First-principles data

an Al vacancy with added 2 H near the interface of amorphous Al2O3 on amorphous InGaZnO4, 1.8 Å into the amorphous Al2O3 from interface 1
functional: HSE
remark: one site in one model
total spin moment in charge state +1: 0.00 μB

zinc-blende ZnTe, point defect H_i, total magnetic moment 1 μB for q = 0 and 0 μB for q = -1
functional: HSE
remark: one charge is never the lowest (negative U); one vibration describes it poorly; such barriers missed their lab check, and real ones can be far lower
electron capture barrier Eb (classical, CCD, initial charge state q = 0): 0.10 eV

unpassivated (110) face of rutile-structured GeO2, ordered monolayer of the sulfonic acid C8H18O3S (R-SO3H → RSO3* + H*, R = octyl, H* on a surface anion)
functional: BEEF-vdW on rev-vdW-DF2 geometries
remark: not checked against measurements; sensitive to the slab's thickness; a small difference, which magnifies errors; at one density or more, not every molecule is bonded to the surface
reaction energy ΔEr per molecule inserted into the monolayer (from 3.74 to 4.20 molecules/nm², negative if downhill): 0.1 eV

silicon-I, (Pt_Si–Se_Si) defect complex, charge +1, spin 1/2, about C1 symmetry, nucleus: Si with 4 Si at 2.35 to 2.36 Å, 5.93 Å from the atom with the most spin
functional: r²SCAN on HSE06 geometries
remark: sensitive to the k-mesh
spin-up minus spin-down electron count in the atom's Voronoi cell: 0.036 electrons

gaseous TiF(NMe2), name: (dimethylamido)fluorotitanium
functional: G0W0@ωB97X-D3(BJ)//ωB97X-D3(BJ)
remark: not checked against measurements
EB of occupied level 13 (numbered from the HOMO, degenerate levels grouped): 20.2 eV
EB of occupied level 14 (numbered from the HOMO, degenerate levels grouped): 23.2 eV
EB of occupied level 15 (numbered from the HOMO, degenerate levels grouped): 27.4 eV
EB of occupied level 16 (numbered from the HOMO, degenerate levels grouped): 34.2 eV

CuAl2 [I4/mcm], randomly placed Ru atoms on Cu sites, 11.9 per 100 lattice sites, or 36% of the Cu sites
functional: GGA-PBEsol
density: 4.85 g/cm³
relative volume difference from the pristine crystal with the same number of sites (uncertain by 0.5 percentage points or more): 3.1 %

gas-phase ligand exchange Rh(Me-amd)(CO)2 + Al(CH3)3 → Rh(CH3)(CO)2 + Al(Me-amd)(CH3)2, Me-amd: N,N'-dimethylacetamidinate
functional: ωB97X-D3(BJ)
d(Rh-N) for the reacting bond of reactant 1: 2.07 Å
Mayer bond order (MBO) of the reactive Rh–N bond in the first reactant: 0.93
Rh partial charge in the first reactant (Hirshfeld scheme): 0.22 e
Al–C bond length (reacting bond, second reactant): 1.96 Å
Al–C Mayer bond order in the second reactant (reacting bond): 1.05
Hirshfeld charge at the Al center of the second reactant: 0.59 e

zinc-blende GaAs [F-43m], N on As's site next to a vacancy of As, net spin 1 μB at charge 0 and 0 μB at charge -1, in a metastable form at charge 0
functional: r²SCAN
remark: one charge is never the lowest (negative U)
configuration coordinate displacement ΔQ for the 0/-1 transition: 10.26 amu^½ Å
peak atomic displacement for the 0/-1 charge-state pair: 0.93 Å

free sheet of graphene, one impact of a neutral 25 eV Cl atom, incident along the normal, on a line that passes 1.10 Å from C at the top and 1.11 Å from C at the top, slab at 0 K
functional: r²SCAN molecular dynamics
remark: not checked against measurements; one trajectory, not a mean
number of target bonds broken and not re-formed: 0.00

C1 N1 Ti2 [I41/amd, #141], vacancy-mediated migration of Ca, ordered compound, not a random alloy, X_Ti–V_Ti pair (X = migrating atom)
functional: PBEsol on r²SCAN geometries
remark: the same calculation in r2SCAN missed its lab check
activation energy of diffusion at a fixed vacancy concentration: 4.49 eV

tungsten [Im-3m, #229], randomly distributed substitutional Ti on W sites, 3.0 defects per 100 lattice sites
functional: r²SCAN on PBEsol geometries
approx. W share of PDOS(EF): 97 %
approx. Ti share of PDOS(EF): 3 %

the reaction CCCH2CH2CH(O)CO* → CCCH2CH2CH(C)O* + O* on Ir(100)
functional: harmonic transition-state theory on optB88-vdW//rev-vdW-DF2
remark: the same calculation in rev-vdW-DF2 missed its lab check on barriers
log₁₀ of the forward rate constant kf (s⁻¹) at 200 °C: -0.3
log₁₀ of the forward rate constant kf (s⁻¹) at 300 °C: 1.9
log₁₀ of the forward rate constant kf (s⁻¹) at 400 °C: 3.5
log10 of the backward rate constant in site⁻¹ s⁻¹ at 300 °C and unit coverages: 3.1

zinc-blende indium phosphide [F-43m, #216], (Si_In–V_In) defect complex, minimum-energy configuration at every charge state
functional: HSE
variation in defect formation energy with Fermi level at the top of the valence band, charge state -1, isotropic volume change of -1.5%: -226 meV
variation in defect formation energy with Fermi level at the top of the valence band, charge state -1, isotropic volume change of +1.5%: 194 meV
formation energy relative to the unstrained crystal at -2% biaxial strain in the (001) plane, most stable orientation, defect charge -1, Fermi energy at the valence band edge: -435 meV
formation energy relative to the unstrained crystal at +2% biaxial strain in the (001) plane, most stable orientation, defect charge -1, Fermi energy at the valence band edge: 30 meV
formation enthalpy change of the defect in charge state -1 with uniaxial loading along [110] to -1% strain, preferred orientation, Fermi energy at the valence-band edge: -147 meV
formation enthalpy change of the defect in charge state -1 with uniaxial loading along [110] to +1% strain, preferred orientation, Fermi energy at the valence-band edge: -11 meV

baddeleyite-type hafnium oxide, (C_O–Sn_Hf) defect complex, O site, CN = 4 (Hf), d_avg = 2.20 Å, M = 1 μB (q = -1), 0 μB (q = -2)
functional: DD-r²SCAN
remark: one charge is never the lowest (negative U); the host also self-traps holes; such values missed their lab check
luminescence band width at 0 K for capture of a hole by the defect with charge -2: 0.51 eV

α-cristobalite SiO2(101) surface with 4.9 single silanol groups per nm², gain peak (mostly the C-C stretch of CH3 bonded to C; the higher in wavenumber of 2 such) in the infrared difference spectrum (after less before, reacting groups only, field normal to the surface, 20 cm-1 line width) of the step O-H* + Hf(NEtMe)4 → O-Hf(NEtMe)3* + HNEtMe, supercell cross-section 1.6 nm²
functional: r²SCAN+rVV10
remark: such values missed their lab check in r2SCAN+rVV10; the product may have lower forms
ω_harm: 1071 cm⁻¹

zinc-blende ZnSe [F-43m, #216], point defect Ge_Zn, total magnetic moment 0 μB for q = +2 and 1 μB for q = +1
functional: HISS + one-dimensional multiphonon theory with HSE06 coupling
remark: from an extrapolated curve; other routes probably dominate; such values missed their lab check badly, and real capture can be far faster
direct multiphonon electron capture cross-section at 300 K, charge state +2: 2.1e-16 cm²